Calculated properties

The (11-20) surface plane of Hg2SeTe (P3m1) (8.9-Å-thick slab) was studied in r²SCAN+SOC (remark: doubtful: it includes the strain energy of another functional's geometry), where its surface energy equals 0.1 J m-2. Within PBE, the (100) surface of orthorhombic PtSi (Pnma) (11.2 Å film) (remark: doubtful: it includes the strain energy of another functional's geometry) is found to have a surface energy of 1.4 J m-2. Within PBE+D4, the (11-20) surface plane of intermetallic Au3AgIn (P3m1) (9.2-Å-thick slab) (remark: doubtful: it includes the strain energy of another functional's geometry) is found to have a surface energy of 1.0 J m-2. Within MACE-MPA-0 (machine-learned potential), the (001) surface of TiCoSi (Pnma) (10.4 Å film) is found to have a surface energy of 2.8 J m-2. Within MACE-MPA-0 (machine-learned potential), the (110) surface plane of intermetallic CoPt2Ni (Pmmm) (8.6-Å-thick slab) is found to have a surface energy of 1.8 J m-2. Within PBE, the (010) surface plane of titanium orthosilicate (Cmmm) (15.9-Å-thick slab) is found to have a surface energy of 1.0 J m-2. Within SevenNet-0 (machine-learned potential), the (010) surface plane of platinum nickel germanide (PtNiGe2) (P2_1/m) (7.2-Å-thick slab) is found to have a surface energy of 0.9 J m-2. The (10-10) surface plane of intermetallic Fe2Ni (P-3m1) (10.5-Å-thick slab) was studied in PBE, where its surface energy equals 2.2 J m-2. The (110) surface of B2 LuAu (Pm-3m) (10.0 Å film) was studied in WC (remark: doubtful: it includes the strain energy of another functional's geometry), where its surface energy equals 1.2 J m-2. The (111) surface plane of intermetallic LuGa3 (Pm-3m) (9.8-Å-thick slab) was studied in PBE, where its surface energy equals 0.9 J m-2. The (110) surface plane of titanium tin sulfide (TiSnS4) (Imma) (10.2-Å-thick slab) was studied in SevenNet-0 (machine-learned potential), where its surface energy equals 0.3 J m-2. Within PBEsol, the (110) surface of LiCdPtSn (F-43m) (9.2 Å film) is found to have a surface energy of 0.8 J m-2.